r2SCAN+U predicts that ZnCoGeO4 in P4_122 (at T = 600 K) has a frequency below which heat is carried in 100 nm grains (50%) of 79 cm-1 and a frequency below which heat is carried in 100 nm grains (90%) of 192 cm-1.
r2SCAN+rVV10 gives Ge2S3 in Pnma (at T = 300 K) a frequency below which heat is carried in 100 nm grains (50%) of 73 cm-1 and a frequency below which heat is carried in 100 nm grains (90%) of 151 cm-1.
r2SCAN+U predicts that BaMn(BO3)2 in R-3 has a rms displacement along one axis at 0 K (Ba) of 0.038 Å, a rms displacement along one axis at 0 K (Mn) of 0.036 Å, a rms displacement along one axis at 0 K (B) of 0.052 Å and a rms displacement along one axis at 0 K (O) of 0.057 Å.
hybrid DFT (HSE06) predicts that MnAl2WO8 in Cmmm has an electronic permittivity of 5.05, a refractive index of 2.25, a birefringence of 0.463, a reflectance below the gap of 0.147 and an electronic polarisability of 15.8 Å³ per formula unit.